Simulation summary

AFQMC predicts that alpha-NaN3 has a cohesive energy of 3.939 eV per atom.
AFQMC gives KO2Cl in C2/c a cohesive energy of 2.656 eV per atom.
AFQMC gives CdCN2 in I-4m2 a cohesive energy of 4.456 eV per atom.
AFQMC predicts that cesium rubidium iodide (CsRbI2) in P-6m2 has a cohesive energy of 2.808 eV per atom.
AFQMC gives Al2Se2ClBr in Cm a cohesive energy of 3.793 eV per atom.
AFQMC predicts that beryllium selenide (BeSe) in P-3m1 has a cohesive energy of 3.962 eV per atom. Experiment gives BeSe (F-43m) a cohesive energy of 725 kJ/mol (heats of formation).
AFQMC gives potassium tin hydride (K2SnH6) in Fm-3m a cohesive energy of 2.155 eV per atom.
AFQMC gives IBr in Cmcm a cohesive energy of 1.471 eV per atom.
AFQMC predicts that lithium aluminum sulfide (LiAlS2) in I-42d has a cohesive energy of 4.343 eV per atom.
AFQMC predicts that H4NBr phase III has a cohesive energy of 3.199 eV per atom.
AFQMC gives CsH2As in Amm2 a cohesive energy of 2.431 eV per atom.
AFQMC gives Al2SiSe in I-42d a cohesive energy of 4.013 eV per atom.
AFQMC gives LiSr2AgO4 in P4/mmm a cohesive energy of 4.325 eV per atom.
AFQMC gives barium calcium oxide (BaCaO4) in C2/m a cohesive energy of 4.513 eV per atom.
AFQMC predicts that wurtzite GaN has a cohesive energy of 4.604 eV per atom. In experiments on GaN (P63mc), the cohesive energy is 4.48 eV per atom (printed per chemical bond, four bonds per atom pair).
AFQMC predicts that AlB2P3 in P3m1 has a cohesive energy of 4.679 eV per atom.
AFQMC predicts that InSiO3 in P-31m has a cohesive energy of 5.289 eV per atom.
AFQMC gives sodium oxide (NaO) in P-6m2 a cohesive energy of 3.148 eV per atom.
AFQMC predicts that wurtzite AlSb in P63mc has a cohesive energy of 3.488 eV per atom. In the lab, AlSb (F-43m) shows a cohesive energy of 160 kcal/mol.
AFQMC gives RbMgCl3 in Pm-3m a cohesive energy of 3.591 eV per atom.
AFQMC predicts that AlGaO2Cl2 in Pmm2 has a cohesive energy of 4.662 eV per atom.
AFQMC gives K2TlPO4 in Imm2 a cohesive energy of 4.455 eV per atom.
AFQMC predicts that S in C2221 has a cohesive energy of 2.942 eV per atom. Experiment gives S (orthorhombic, Fddd) a cohesive energy of 2.85 eV per atom.
AFQMC gives BaHN in I4mm a cohesive energy of 3.741 eV per atom.
AFQMC predicts that KTlH2F4 in I422 has a cohesive energy of 3.514 eV per atom.
AFQMC gives magnesium mercury oxide (MgHgO2) in C2/c a cohesive energy of 3.538 eV per atom.
AFQMC predicts that barium antimonide (Ba3Sb2) in P-3m1 has a cohesive energy of 3.417 eV per atom.
AFQMC gives magnesium zinc sulfide (MgZnS2) in R-3m a cohesive energy of 3.293 eV per atom.
AFQMC gives CdGaPSe in R3m a cohesive energy of 3.097 eV per atom.
AFQMC predicts that AgBO2 in Cc has a cohesive energy of 5.211 eV per atom.
AFQMC predicts that AlSiP in Cm has a cohesive energy of 4.415 eV per atom.
AFQMC gives GeGaSbS in P3m1 a cohesive energy of 3.476 eV per atom.